DFT results

formula	space group	system	theory	remark	result
Cd<sub>3</sub>SnS<sub>4</sub>	#6	-	WC	-	harmonic average of the effective mass of holes over crystal directions 0.875 mₑ
MgCo2Pb	P4/mmm	on the lattice of MgCo2Sn	MACE-MPA-0 (machine-learned potential)	-	elastic stiffness constant C<sub>44</sub> 92.38 GPa; Poisson's ratio (Voigt–Reuss–Hill average) 0.318; isotropic aggregate V<sub>P</sub> 4.962 km/s; isotropic aggregate V<sub>S</sub> 2.564 km/s; elastic Debye temperature θ<sub>D</sub> 353.0 K
VGaF3	Pm-3m	+2% biaxial strain in the (001) plane	MS1	-	maximum site-projected spin moment 2.670 μB
Rh<sub>2</sub>Ru<sub>2</sub>WNb	#44	-	SevenNet-l3i5 (machine-learned potential)	doubtful: this method may have relaxed the cell to another structure than the given one	enthalpy of formation -0.1 eV atom⁻¹